DFT results

tetragonal Ni<sub>3</sub>AgIn<sub>8</sub> [P422, no. 89] by DFT (LDA) (remark: doubtful: it includes the strain energy of another functional's geometry) → enthalpy of mixing ΔH<sub>mix</sub> from the I4/mcm end members AgIn<sub>2</sub> and NiIn<sub>2</sub> 24.18 meV atom⁻¹